Simulation summary

At the rVV10 level, lithium iodide (#164) (+1% [1$\bar{1}$00] uniaxial strain, lateral dimensions fixed) shows a calculated E$_{gap}$ of 3.72 eV. In the lab, unstrained LiI (NaCl structure, Fm-3m) shows a band gap of 6.1 eV. According to HSE06, HgZn$_4$Se$_3$Te$_2$ (#160) has a calculated E$_{gap}$ of 0.37 eV. At the PET-MAD-S 1.6 (machine-learned potential) level, In$_6$N$_3$PAs$_2$ (#157) (at 8 gigapascals) shows a lowest zone-center optical phonon frequency (negative if imaginary) of 58.24 1/cm. According to r2SCAN+D3(BJ), AlGaO$_2$Cl$_2$ (#25) has a formation enthalpy of -2.21 eV/atom. At the HSE06 level, La$_3$AuGa$_2$ (#123) shows a calculated E$_{gap}$ of 0.00 eV. According to r²SCAN, Pb$_3$ZnSTe$_3$ (#38) has an atomic volume of 32.5 A^3/atom. At the GFN1-xTB (tight binding) level, Ga$_5$PAs$_4$ (#119) shows a lowest zone-center optical phonon frequency (negative if imaginary) of 51.50 1/cm. According to HSE06, 15R-zinc sulphide (#160) (under biaxial strain of +4.5% in the (0001) plane, other dimensions fixed) (remark: doubtful: a label or description may not fit the structure that was computed) has a calculated direct band gap of 2.956 eV. When unstrained ZnS (cubic, F-43m) is measured, the band gap is 3.8 eV (single crystal). According to HSE06, Ba (Im-3m) (-3% biaxial strain in the (001) plane) has a near-Fermi-level density of states (DOS, window half-width ≈ 0.2 eV) of 1.108 states/eV per atom, an average electron speed at the Fermi level of 3.981 10⁵ m/s, an elastic strain energy of 3.218 meV atom⁻¹ and a mean biaxial stress (tension positive) of -0.249 GPa. According to r²SCAN, Hf$_3$Zn$_2$In (#123) (+1% axial strain in the [001] direction) (remark: without LO-TO splitting) has a highest phonon wavenumber at q = 0 (without LO–TO splitting) of 184 1/cm. According to HSE06, L21 TiCo$_2$Si (remark: without LO-TO splitting) has a highest phonon wavenumber at q = 0 (without LO–TO splitting) of 315 1/cm. According to PBEsol, Rb$_3$YBr$_6$ (#148) has an elastic stiffness constant C$_{33}$ of 13.39 GPa, an elastic stiffness constant C$_{44}$ of 4.27 GPa, a ν$_{VRH}$ of 0.347, a speed of sound (longitudinal, polycrystalline) of 2.258 km/s, a v$_t$ (polycrystal) of 1.093 km/s and a Θ$_D$ (elastic) of 106.8 K. According to EAM (force field), WTi2Pt (P4/mmm) has a bulk elastic modulus of 197 GPa. At the PBEsol level, Co$_2$NiZnN (#123) shows a lowest zone-center optical phonon frequency (negative if imaginary) of 153.1 1/cm. At the PBEsol level, Mo$_2$GaC MAX phase (+1% axial strain in the [1$\bar{1}$00] direction) (remark: without LO-TO splitting) shows a highest phonon wavenumber at q = 0 (without LO–TO splitting) of 629 1/cm. According to GFN1-xTB (tight binding), In4NAs2P (P3m1) (remark: without LO-TO splitting) has a highest phonon wavenumber at q = 0 (without LO–TO splitting) of 440 1/cm. At the WC level, Ca$_2$MgTe$_3$ (#164) shows a directionally averaged hole effective mass (harmonic mean) of 0.333 m_e. At the HSE06 level, Mo3CuAl2 (Amm2) (remark: doubtful: it includes the strain energy of another functional's geometry) shows a formation enthalpy of -0.05 eV/atom. According to HSE06, BeCuGaS$_3$ (#8) (lattice fixed to that of BeCuGaSe$_3$) has a calculated E$_{gap}$ of 1.87 eV. At the PET-OMat-S (machine-learned potential) level, ScHfZnCd (P4mm) shows an elastic stiffness constant C$_{44}$ of 65.64 GPa, a ν$_{VRH}$ of 0.346, a speed of sound (longitudinal, polycrystalline) of 3.856 km/s, a v$_t$ (polycrystal) of 1.873 km/s and a Θ$_D$ (elastic) of 230.8 K. According to WC, Ta$_2$MnRu (#225) has a calculated E$_{gap}$ of 0.00 eV. At the PET-MAD-S 1.6 (machine-learned potential) level, Pt$_3$Ag$_2$Cu (#164) (+2% axial strain in the [11$\bar{2}$0] direction) shows an elastic strain energy of 3.670 meV atom⁻¹ and a stress along the uniaxial loading direction (positive for tension) of 3.653 GPa. According to PBEsol, Cd$_2$Zn$_3$Se$_3$Te$_2$ (#160) ((11$\bar{2}$0) plane strained biaxially by -1%) (remark: without LO-TO splitting) has a highest phonon wavenumber at q = 0 (without LO–TO splitting) of 231 1/cm. At the N12-SX level, wurtzite gallium(III) nitride (#186) (+2.4% [1$\bar{1}$00] uniaxial strain, lateral dimensions fixed) shows a calculated direct band gap of 3.236 eV. Experimentally, unstrained GaN (P63mc) has a band gap of 3.4 eV (bulk).